First-principles data

Within PET-OMAD-S (machine-learned potential), Si4C3Ge (Cm, No. 8) (+2% uniaxial strain along [001]) is found to have an energy difference ΔE with respect to the unstrained lattice of 4.480 meV per atom and a uniaxial stress (+ tensile, − compressive) of 5.625 GPa.
Ca3ZnO4 (P-6m2) was studied in MACE-MPA-0 (machine-learned potential), where its modulus of rigidity (Hill average) equals 29.46 GPa, its E_VRH equals 79.19 GPa, its C11 equals 105.9 GPa, its C12 equals 83.36 GPa, its C13 equals 55.75 GPa and its C33 equals 163.1 GPa.
AlMn2W (Fm-3m, No. 225) was studied in PET-OMat-S (machine-learned potential), where its atomic volume equals 12.9 A^3/atom.
Within PET-OMat-S (machine-learned potential), VTiNb2O8 (Cmm2, No. 35) is found to have an atomic volume of 11.7 A^3/atom.